Simulation summary

## the reaction Si2* → 2 Si* on Si-terminated C54-TiSi2(111)
harmonic transition-state theory on rev-vdW-DF2 results
remark: this method missed its lab check on barriers; the surface itself rearranges; the saddle has no imaginary mode on a rigid slab
log10 of the backward rate constant in s⁻¹ (300 °C, per site at unit coverages): 11.9

## gas-phase reaction MoOF4 + Si(NH2)(OSiH3)3 → MoO(NH2)F3 + SiF(OSiH3)3, second reactant: a molecular model of an amino group on oxide; surface modeled: silicon oxynitride
r²SCAN-D4//ωB97X-D3(BJ) results
remark: not checked against measurements
reaction enthalpy at 298 K: -29.0 kJ/mol